{"compound": "amorphous InGaZnO₄ generated with a cooling rate of 270 K/ps", "system": "O atom (neighbours Ga at 1.91 Å (which has 4 O), Ga at 1.94 Å (5 O), In at 2.17 Å (4 O); 3.69 Å from the defect) at interstitial H (charge -1; as H on metal; nearest metals In at 1.8 Å, Zn at 2.1 Å, In at 2.8 Å, Ga at 3.1 Å and Zn at 3.3 Å)", "method": "DFT-r2SCAN", "remark": "not checked against measurements; a learned potential made the glass; usually not the lowest form at this charge; includes a lasting rearrangement of the glass; without the cell's charged background, about 0.2 eV higher per unit of positive charge; with the core hole its sign may differ", "initial-state ΔBE(O 1s) vs. the O mean in the defect-free film [eV]": 0.06, "O 1s BE shift (initial state only, same atom, defective minus pristine) [eV]": 0.49}